Computed values

* monoclinic HfO$_2$ (space group P2$_1$/c), As$_\text{O}$, on the O site with 3 Hf neighbours at a mean 2.08 Å, net spin 0 μB at charge +1 and 1 μB at charge 0: HISS + one-dimensional multiphonon theory with HSE06 coupling (remark: it has rearranged away from the named sites; a lower electronic state was found; one charge is never the lowest (negative U); from an extrapolated curve; near or past the s-wave limit, so it only shows fast capture; depends on where the coupling is taken; such values missed their lab check badly, and real capture can be far faster) σ$_n$(T = 300 K) for direct multiphonon capture of an electron at a defect of charge +1 4.1e-14 cm²
* N1 Ta1 (space group P$\bar{6}$m2), WC-type structure, in compression along [2-1-10], other stresses relaxed: PBEsol compressive Cauchy stress at a compressive strain of 0.8% 4.76 GPa, compressive Cauchy stress at a compressive strain of 2% 12.6 GPa, compressive Cauchy stress at a compressive strain of 4% 27.6 GPa, compressive Cauchy stress at a compressive strain of 6% 44.6 GPa, compressive Cauchy stress at a compressive strain of 8% 63.8 GPa, compressive Cauchy stress at a compressive strain of 10% 85.5 GPa
* β-Si$_3$N$_4$, Rh$_\text{Si}$, in its lowest form at each charge: HSE06 (remark: the supercell may bias an open shell's anisotropy; a doubtful electronic state; it may have changed its form; not checked against measurements) change in defect formation energy at -2% biaxial strain in the (001) plane for charge state 0 92 meV
* Ru1 Si1 (space group Pm$\bar{3}$m), Ru$_\text{i}$: PBEsol + transition-state theory with r2SCAN vibrations (remark: the same calculation in r2SCAN missed its lab check on diffusion in compounds; a lower path may exist) log10(D$_{defect}$ / cm² s⁻¹) at 300 °C -8.2
* (100) surface of β-ZrF$_4$, reaction Zr(THF)2* + 4 F* → Zr vacancy + ZrF4(THF)2(g) at a top Zr atom (originally bonded to 6 F), 1.54 nm² cell: HSE06-D3(BJ)//r2SCAN+rVV10 (remark: not checked against measurements) E$_{des}$ of the etch product 3.70 eV
* gaseous HfH4: PBE0-D3(BJ) μ 0.01 D, energy of the highest-lying occupied molecular orbital -8.49 eV, computed HOMO/LUMO gap, ΔE$_H$-L 6.45 eV, zero-point vibrational energy 59.6 kJ mol⁻¹, S°_298 239 J/(mol K), harmonic wavenumber of the strongest infrared band 1724 cm-1
* I-covered Cu(100) at a coverage of 11.8 I atoms/nm², starting from the clean surface, reaction 1/2 I2(g) → I(surface), 1.01 nm² cell: rev-vdW-DF2//r2SCAN+rVV10 (remark: r2SCAN+rVV10 missed its lab check; a rebuilt layer, which a real surface needn't reach) mean ΔE$_{rxn}$ from zero up to this coverage -1.07 eV, average reaction energy from 7.9 per nm² to this coverage -0.32 eV
* 4H-SiC (space group P6$_3$mc), nearest-neighbor As$_\text{Si}$–O$_\text{i}$ pair, 4H polytype, charge 0, spin 1/2, on the quasi-cubic site of Si, about C1 symmetry, nucleus: C with 4 Si at 1.88 to 1.90 Å, 3.52 Å from the atom with the most spin: HSE06 (remark: this charge is never the stable one; probably depends on the cell's size) smallest-magnitude principal component of the carbon-13 HFC tensor 34.6 MHz, middle principal component of the carbon-13 HFC tensor (ordered by magnitude) 35.0 MHz, largest-magnitude principal value of the ¹³C hyperfine tensor 35.6 MHz, core polarisation term of the ¹³C isotropic HFCC 0.92 MHz
* gas-phase dissociative ionization e⁻ + BMe(NH3) → BMe + NH3⁺ + 2 e⁻: CCSD(T)//ωB97X-D3(BJ) (remark: not checked against measurements) thermodynamic threshold (T = 0 K) 10.41 eV
* a regular Hf-O bond near the interface of HfO2 on Si(001), 1.7 Å into the amorphous HfO2 from interface 1, the upper (001) face of Si against HfO2, total charge 0, reaction: among the atoms of Hf-O + H2, a step that breaks Si-O and H-H and forms Si-H, O-Hf and O-H: RPBE (remark: one path at one site in one model; a more direct path may be much lower; an end point may not be fully relaxed; more than one step, with one saddle converged; not checked against measurements) relative energy of the transition state (zero: separated neutral site and H$_2$ gas molecule) 2.86 eV
* first intermediate in the aqueous cleavage of the Si-F bond of Si(OH)F2-F by acid hydrolysis with H3O⁺, 3 further explicit waters, etchant at 1 mol/L, associative path; at this point: adduct: B3LYP-D4/C-PCM internuclear distance of the scissile Si–F bond to the leaving group 1.658 Å
* wurtzite AlN with Zn on 8.33% of the cation sites and Hf on 8.33% of the cation sites, (0001) film at -1% biaxial strain, one quasi-random Al40Zn4Hf4N48 cell: PBEsol (remark: not checked against measurements) cell length a 3.137 Å, lattice constant c 5.049 Å
* monoclinic (P21/c) Hf0.5Zr0.5O2, clamped to the polar phase's (101) plane at -1% biaxial strain, in its own lowest orientation, one quasi-random Hf16Zr16O64 cell: PBEsol (remark: not checked against measurements; the monoclinic phase is strongly distorted) mean static dielectric constant at fixed strain 37.7, static permittivity normal to the film (at fixed strain, with its long axis at about 45° to the film's normal, its twofold axis in the film's plane and the normal within its acute angle) 29.0, ⟨ε$_∞$⟩ 5.11, smallest principal component of the clamped static dielectric tensor 17.4, ε$_2$^S (static, ε$_1$^S ≤ ε$_2$^S ≤ ε$_3$^S, principal values) 27.7, largest eigenvalue of the static dielectric tensor at fixed strain 68.0
* asymmetrical [110] tilt boundary ($\bar{6}$ 6 5)∥($\bar{7}$ 7 1) (24.7° misorientation) in NiAl with the CsCl structure: PBEsol (remark: not checked against measurements; a lower structure may exist) E$_{GB}$ 1.27 J/m^2
* aluminum–potassium neutral-atom pair in isolation, lowest electronic state found, relative to the separate atoms: scalar-relativistic MP2 (remark: not checked against measurements) two-body interaction energy at 0.4 Å separation 1165.4 eV, two-body interaction energy at 0.45 Å separation 844.6 eV, two-body interaction energy at 0.5 Å separation 624.4 eV, two-body interaction energy at 0.6 Å separation 366.3 eV, two-body interaction energy at 0.7 Å separation 234.1 eV, two-body interaction energy at 0.8 Å separation 160.3 eV
* Hf$_{0.5}$Zr$_{0.5}$O$_2$ in the monoclinic P21/c phase with cation-site fractions of 3.12% La and 3.12% Sc and a compensating O-site vacancy fraction of 1.56%, stress-free, one quasi-random Hf15Zr15LaScO63 cell: HSE06 (remark: not checked against measurements) pseudocubic short-axis length 5.151 Å, intermediate pseudocubic lattice parameter 5.199 Å, maximum pseudocubic lattice parameter 5.323 Å
* product complex for the gas-phase ligand-exchange reaction MoF$_6$ + Al(C$_2$H$_5$)$_3$ → Mo(C$_2$H$_5$)F$_5$ + Al(C$_2$H$_5$)$_2$F, singlet: ωB97X-D3(BJ) Al–F separation for the bond created by the reaction 1.81 Å, bond order (Mayer) of the Al–F bond formed on going from reactants to products 0.57
* amorphous InGaZnO$_4$ generated with a cooling rate of 3 K/ps, O atom (bonded to 3 Ga and 1 Zn; 3.31 Å from the defect) at an O vacancy (charge 0; the missing O was bonded to 2 In and 1 Ga; nearest metals Ga at 1.6 Å, In at 1.8 Å, In at 2.4 Å, Ga at 3.3 Å and Zn at 3.4 Å): r2SCAN (remark: such values missed their lab check; a learned potential made the glass) ¹⁷O quadrupolar coupling constant C_Q 2.83 MHz, asymmetry η$_Q$ of the quadrupole coupling tensor 0.55
* NH$_2$ adsorbed on the hydroxylated bixbyite Y$_2$O$_3$ (111) surface (3.1 bridging OH nm⁻²), coverage 0.52 per nm², intact: RPBE-D3//r2SCAN+rVV10 (remark: not checked against measurements) E$_{slab}$+ads − E$_{slab}$ − E$_{ads}$,free -0.82 eV
* gas-phase dissociative electron attachment e⁻ + IrMeCl3 → IrMeCl2 + Cl⁻: PBE0-D3(BJ)//ωB97X-D3(BJ) (remark: not checked against measurements) thermodynamic threshold (T = 0 K) -1.07 eV
* gas-phase dissociation WCl5(NHMe)⁻ → WCl4(NHMe) + Cl⁻: ωB97M-V//ωB97X-D3(BJ) (remark: not checked against measurements; far from the other functionals) reaction energy for dissociation at 0 K 2.18 eV
* diamond cubic Si, nearest-neighbor B$_\text{Si}$–Sn$_\text{Si}$ pair, in its lowest form at each charge: HSE06 change in defect formation energy at -1.5% volumetric strain under hydrostatic deformation, charge state -1, Fermi level at the VBM -57 meV, change in defect formation energy at +1.5% volumetric strain under hydrostatic deformation, charge state -1, Fermi level at the VBM 53 meV, change in defect formation energy at -2% biaxial strain in the (001) plane, most favorable orientation, charge state -1, Fermi level at the VBM -194 meV, change in defect formation energy at +2% biaxial strain in the (001) plane, most favorable orientation, charge state -1, Fermi level at the VBM -82 meV, formation energy at -1% strain under [110] uniaxial stress relative to the unstrained crystal, charge state -1, energetically most favourable orientation, Fermi level at the valence band maximum -101 meV, formation energy at +1% strain under [110] uniaxial stress relative to the unstrained crystal, charge state -1, energetically most favourable orientation, Fermi level at the valence band maximum -24 meV
* rutile TiO2 with 1 Al for Ti and 1 F for O in 8 formula units, lowest arrangement found, (001) film at -2% biaxial strain, space group Cm, the ideal rutile cell's axes a ≤ b: r2SCAN+rVV10 (remark: this method missed its lab check; r2SCAN+rVV10 missed a lab check of how strain shifts anatase's soft mode; undoped rutile TiO2 comes out much too soft) wavenumber of the soft transverse optical phonon polarised along a 67 cm-1, wavenumber of the soft transverse optical phonon polarised along b 67 cm-1, soft-mode frequency (E ∥ c) 125 cm-1, soft-mode share of the a-axis lattice permittivity 0.17, soft-mode fraction of the ionic dielectric constant along b 0.17, c-axis soft-mode contribution normalized to the c-axis ionic dielectric constant 0.54
* wurtzite AlN (space group P63mc), interstitial H next to interstitial H, charge -1, spin 1/2, about C3v symmetry, nucleus: Al with 4 N at 1.88 to 1.89 Å, 3.83 Å from the atom with the most spin, mean of 3 alike: HSE06 (remark: this charge is never the stable one) ²⁷Al nuclear quadrupole coupling constant (NQCC) 0.60 MHz, Voronoi spin population of the atom 0.003 electrons, p-orbital spin population in the atom's PAW sphere 0.001 electrons, d-projected spin magnetization within the atom's PAW sphere 0.001 electrons